Simulation summary

r2SCAN+D3(BJ) gives TaWMoS6 (space group Cm, no. 8) an a-axis length of 12.23 Å, a b-axis length of 3.231 Å, a lattice constant c of 9.604 Å, a mass density of 6.607 g cm⁻³, a mean nearest-neighbor separation of 2.412 Å and a lattice angle β of the conventional cell of 120.1 °.
Measurements on unstrained USn3 (Pm-3m) find a density of 10 g/cm³ (X-ray diffraction). DFT (PBEsol) predicts that USn3 (space group P4/mmm) (+4.5% biaxial strain in the (110) plane) has an a-axis length of 4.612 Å, a lattice constant c of 4.746 Å, a mass density of 9.796 g cm⁻³, a mean nearest-neighbor separation of 3.150 Å, a shortest Sn nearest-neighbour distance of 3.150 Å and a longest Sn bond length in the first coordination shell of 3.369 Å.